{"compound": "ZrF4", "space_group": "P21/c", "system": "Nb on Zr's site", "method": "r2SCAN with HSE06 band edges", "no. of unpaired electrons for defect charge -1": 2}
{"compound": "Ni2W(CN)8", "space_group": "No. 140", "method": "r2SCAN + SOC", "remark": "The undoped crystal's own electrons and holes change the coefficient by 10 μV/K or more up to 10¹⁸ per cm³ at 900 K, and the second set's often at heavier doping and lower temperature too. Those values hang on the gap, and on giving electrons and holes the same relaxation time. r2SCAN usually makes a gap too narrow", "σc/τ (undoped, 900 K) [×10¹⁸ per Ω m s]": 0.0056}
{"compound": "Ta2NiS5", "space_group": "No. 63", "system": "free holes", "method": "r2SCAN + SOC", "remark": "The undoped crystal's own electrons and holes change the coefficient by 10 μV/K or more up to 10²⁰ per cm³ at 300 K, up to 10²⁰ at 600 K and up to 10²¹ at 900 K, and the second set's often at heavier doping and lower temperature too. Those values, of which some even have their sign reversed, hang on the gap, and on giving electrons and holes the same relaxation time. r2SCAN usually makes a gap too narrow. HSE06 gives these bands a gap of 0.46 eV", "Seebeck coefficient at 300 K and a carrier concentration of 1e+21 cm⁻³ [μV K⁻¹]": 13}
{"compound": "a-Al0.9Si0.1O1.55 on Ge", "method": "r²SCAN", "remark": "a learned potential made the glass; this method failed its lab check", "mass density of the insulator [g cm⁻³]": 2.859, "electronic dielectric constant of the gate insulator": 2.587}
{"compound": "V3RhAu", "space_group": "No. 107", "method": "r²SCAN", "main component Vzz of the EFG tensor at Au [×10²¹ V/m²]": -15.7, "electric field gradient asymmetry η at the gold nucleus": 0.01, "unsigned quadrupole coupling constant (QCC) of Au [MHz]": 208, "highest ν_NQR(Au) [MHz]": 104}
{"compound": "AgCr2S4", "space_group": "No. 12", "method": "r2SCAN + SOC", "Cr orbital magnetic moment (spin quantization axis along b) [μ_B]": -0.019}
{"compound": "BiIrS2", "space_group": "No. 166", "system": "193Ir Mössbauer spectrum", "method": "r²SCAN", "iridium quadrupole splitting Δ [mm/s]": 2.14, "main component Vzz of the EFG tensor at Ir [×10²¹ V/m²]": 13.9, "electric field gradient asymmetry η at the iridium nucleus": 0.00}
{"compound": "Y3PtGa5", "space_group": "No. 189", "method": "r²SCAN", "main component Vzz of the EFG tensor at Pt [×10²¹ V/m²]": 0.90, "electric field gradient asymmetry η at the platinum nucleus": 0.00}